Simulation summary

| Compound | Case | Theory | Remark | Result |
|---|---|---|---|---|
| LuRh₂(110) (Fd3̄m)/FeP₂(010) (Pnnm) | - | r2SCAN+rVV10 | - | shortest distance across 2.20 Å; interface dipole -1.51 eV |
| BaTiO₃(100) (Amm2) covered by GaSb(100) (F4̄3m) | - | r2SCAN+rVV10 with HSE06 band edges | - | valence offset (film less substrate) 3.63 eV; conduction offset (film less substrate) 0.73 eV |
| Zn-for-Ga substitution at the Pd/GaN interface, Pd(001) on GaN(0001) | at a coverage of 0.71 × 10¹⁴ atoms cm⁻² | DFT-r2SCAN | the reference site may not be converged; an idealized interface; this method failed its lab check on Si and Ge | segregation energy (from the interior of GaN) -0.71 eV |
| Ga₂AsP(100) (P4̄m2) [zincblende (110)] covered by CuBr(110) (F4̄3m), fit 3 | - | r2SCAN+rVV10 with HSE06 band edges | this method missed its lab check | valence offset (film less substrate) -0.48 eV; conduction offset (film less substrate) -0.05 eV |
| TiSi in contact with AlSb(001) | - | DFT-r2SCAN | - | interface energy 1.43 J/m² |
| LaIr₂ in contact with BeTe(110) | - | r2SCAN with HSE06 band edges | this method failed its lab check | electron barrier 1.81 eV; hole barrier 0.60 eV |
| Al substituting for Si at the TiN(111)/Si(111) interface | at a coverage of 1.95 × 10¹⁴ atoms cm⁻² | DFT-HSE06 | a lone dopant may differ; an idealized interface; the same calculation in r2SCAN failed its lab check | energy relative to the main interface site (in place of Si, in the interior of Si) 1.36 eV; energy relative to the main interface site (in place of Si, in the third atomic layer of Si) 0.29 eV; energy relative to the main interface site (in place of Si, in the second atomic layer of Si) 0.00 eV |
| Ti₅Si₃(101̄1)/Si(001) interface with Sc substituted for Ti | at a coverage of 1.69 × 10¹⁴ atoms cm⁻² | DFT-r2SCAN | an idealized interface; this method failed its lab check | electron barrier 0.07 eV; hole barrier 0.71 eV |